Calculated properties

Cl₆NpPbRb (P-31c) / r²SCAN+rVV10 shifted to the HSE06 gap / zero-frequency electronic refractive index: 1.70 / electronic part of the relative permittivity (εel): 2.88 / n(589 nm): 1.72 / double refraction at long wavelengths: 0.020 / birefringence at a wavelength of 589 nm: 0.019 / Abbe number (νd): 38
PbLa2Cl8 (C2/m) / r²SCAN+rVV10 shifted to the HSE06 gap / zero-frequency electronic refractive index: 2.02 / electronic part of the relative permittivity (εel): 4.07 / n(589 nm): 2.07 / double refraction at long wavelengths: 0.073 / birefringence at a wavelength of 589 nm: 0.078 / Abbe number (νd): 28
Tl2BiCuCl6 (I4mm) / r²SCAN+rVV10 shifted to the HSE06 gap / zero-frequency electronic refractive index: 2.28 / electronic part of the relative permittivity (εel): 5.20 / n(589 nm): 2.48 / double refraction at long wavelengths: 0.008 / birefringence at a wavelength of 589 nm: 0.013 / direct absorption edge (α = 1 μm⁻¹): 3.04 eV
Ba₂CaCrO₆ (Fm-3m) / r²SCAN shifted to the HSE06 gap / zero-frequency electronic refractive index: 2.54 / electronic part of the relative permittivity (εel): 6.47 / n(589 nm): 3.32 / direct absorption edge (α = 1 μm⁻¹): 1.90 eV / calculated onset–gap separation (E_onset − E_gap): 0.25 eV / direct absorption edge (α = 10 μm⁻¹): 2.23 eV
Mg₂S₈Sc₃Ti (R-3m) / r²SCAN shifted to the HSE06 gap / zero-frequency electronic refractive index: 2.38 / electronic part of the relative permittivity (εel): 5.65 / n(589 nm): 3.14 / double refraction at long wavelengths: 0.078 / birefringence at a wavelength of 589 nm: 0.634 / direct absorption edge (α = 1 μm⁻¹): 2.10 eV
Be₂CaH₈Mg (P-3) / r²SCAN shifted to the HSE06 gap / zero-frequency electronic refractive index: 1.82 / electronic part of the relative permittivity (εel): 3.31 / n(589 nm): 1.86 / double refraction at long wavelengths: 0.003 / birefringence at a wavelength of 589 nm: 0.002 / Abbe number (νd): 28
CdK₄P₂ (R-3m) / r²SCAN+rVV10 shifted to the HSE06 gap / zero-frequency electronic refractive index: 2.26 / electronic part of the relative permittivity (εel): 5.10 / n(589 nm): 2.72 / double refraction at long wavelengths: 0.568 / birefringence at a wavelength of 589 nm: 0.981 / direct absorption edge (α = 1 μm⁻¹): 2.22 eV
La6IrO12 (R-3) / r²SCAN shifted to the HSE06 gap / zero-frequency electronic refractive index: 2.18 / electronic part of the relative permittivity (εel): 4.76 / n(589 nm): 2.35 / double refraction at long wavelengths: 0.053 / birefringence at a wavelength of 589 nm: 0.058 / direct absorption edge (α = 1 μm⁻¹): 2.38 eV
C₁₄H₁₄BrN (P-1) / r²SCAN+rVV10 shifted to the HSE06 gap / zero-frequency electronic refractive index: 1.78 / electronic part of the relative permittivity (εel): 3.17 / n(589 nm): 1.82 / double refraction at long wavelengths: 0.181 / birefringence at a wavelength of 589 nm: 0.203 / Abbe number (νd): 26
Cd₃Ge₂K₂S₈ (C2) / r²SCAN+rVV10 shifted to the HSE06 gap / zero-frequency electronic refractive index: 2.23 / electronic part of the relative permittivity (εel): 4.97 / n(589 nm): 2.34 / double refraction at long wavelengths: 0.157 / birefringence at a wavelength of 589 nm: 0.175 / Abbe number (νd): 15
BaF₆SnZn (P3) / r²SCAN shifted to the HSE06 gap / zero-frequency electronic refractive index: 1.68 / electronic part of the relative permittivity (εel): 2.82 / n(589 nm): 1.71 / double refraction at long wavelengths: 0.049 / birefringence at a wavelength of 589 nm: 0.056 / Abbe number (νd): 38
I₄NaU (C2/m) / r²SCAN+rVV10 shifted to the HSE06 gap / zero-frequency electronic refractive index: 2.00 / electronic part of the relative permittivity (εel): 4.01 / n(589 nm): 2.08 / double refraction at long wavelengths: 0.096 / birefringence at a wavelength of 589 nm: 0.130 / direct absorption edge (α = 1 μm⁻¹): 1.88 eV
Mo₂O₄Zn (Fd-3m) / r²SCAN+U shifted to the HSE06 gap / zero-frequency electronic refractive index: 2.25 / electronic part of the relative permittivity (εel): 5.06 / n(589 nm): 2.34 / direct absorption edge (α = 1 μm⁻¹): 3.09 eV / calculated onset–gap separation (E_onset − E_gap): 0.65 eV / direct absorption edge (α = 10 μm⁻¹): 3.76 eV
Bi₂S₄Sn (R-3m) / r²SCAN shifted to the HSE06 gap+SOC / zero-frequency electronic refractive index: 4.32 / electronic part of the relative permittivity (εel): 18.7 / n(589 nm): 4.56 / double refraction at long wavelengths: 0.340 / birefringence at a wavelength of 589 nm: 0.096 / direct absorption edge (α = 1 μm⁻¹): 0.75 eV
MgO₁₀P₂V₂ (C2) / r²SCAN+U shifted to the HSE06 gap / zero-frequency electronic refractive index: 1.74 / electronic part of the relative permittivity (εel): 3.03 / n(589 nm): 1.76 / double refraction at long wavelengths: 0.119 / birefringence at a wavelength of 589 nm: 0.125 / Abbe number (νd): 43
Ca5Sn2N6 (C2/m) / r²SCAN shifted to the HSE06 gap / zero-frequency electronic refractive index: 2.33 / electronic part of the relative permittivity (εel): 5.44 / n(589 nm): 2.51 / double refraction at long wavelengths: 0.124 / birefringence at a wavelength of 589 nm: 0.156 / direct absorption edge (α = 1 μm⁻¹): 2.50 eV
O₁₅Pd₄Sr₇ (Pc) / r²SCAN shifted to the HSE06 gap / zero-frequency electronic refractive index: 2.32 / electronic part of the relative permittivity (εel): 5.39 / n(589 nm): 2.50 / double refraction at long wavelengths: 0.125 / birefringence at a wavelength of 589 nm: 0.188 / direct absorption edge (α = 1 μm⁻¹): 2.72 eV
Bi₂OSe₂ (Cmc2₁) / r²SCAN+rVV10 shifted to the HSE06 gap / zero-frequency electronic refractive index: 3.48 / electronic part of the relative permittivity (εel): 12.1 / n(589 nm): 4.50 / double refraction at long wavelengths: 0.327 / birefringence at a wavelength of 589 nm: 0.638 / direct absorption edge (α = 1 μm⁻¹): 1.90 eV
Co₃F₈Rb₂ (C2/m) / r²SCAN+U shifted to the HSE06 gap / zero-frequency electronic refractive index: 1.45 / electronic part of the relative permittivity (εel): 2.11 / n(589 nm): 1.46 / double refraction at long wavelengths: 0.013 / birefringence at a wavelength of 589 nm: 0.014 / Abbe number (νd): 76
Ti2V2O7 (P1) / r²SCAN+U shifted to the HSE06 gap / zero-frequency electronic refractive index: 2.44 / electronic part of the relative permittivity (εel): 5.97 / n(589 nm): 3.14 / double refraction at long wavelengths: 0.896 / birefringence at a wavelength of 589 nm: 2.150 / direct absorption edge (α = 1 μm⁻¹): 2.24 eV
HfSe3 (Cmcm) / r²SCAN+rVV10 shifted to the HSE06 gap / zero-frequency electronic refractive index: 3.07 / electronic part of the relative permittivity (εel): 9.45 / n(589 nm): 3.73 / double refraction at long wavelengths: 0.753 / birefringence at a wavelength of 589 nm: 1.286 / direct absorption edge (α = 1 μm⁻¹): 1.67 eV
Cl₈Rb₂Sn₃ (C2/m) / r²SCAN+rVV10 shifted to the HSE06 gap / zero-frequency electronic refractive index: 1.92 / electronic part of the relative permittivity (εel): 3.67 / n(589 nm): 1.99 / double refraction at long wavelengths: 0.032 / birefringence at a wavelength of 589 nm: 0.041 / Abbe number (νd): 16
As₄CdSn₂Zn (I-4) / r²SCAN+rVV10 shifted to the HSE06 gap / zero-frequency electronic refractive index: 3.63 / electronic part of the relative permittivity (εel): 13.2 / n(589 nm): 4.39 / double refraction at long wavelengths: 0.008 / birefringence at a wavelength of 589 nm: 0.038 / direct absorption edge (α = 1 μm⁻¹): 0.56 eV
C2H2ClN3 (Pca21) / r²SCAN+rVV10 shifted to the HSE06 gap / zero-frequency electronic refractive index: 1.72 / electronic part of the relative permittivity (εel): 2.96 / n(589 nm): 1.74 / double refraction at long wavelengths: 0.284 / birefringence at a wavelength of 589 nm: 0.302 / Abbe number (νd): 43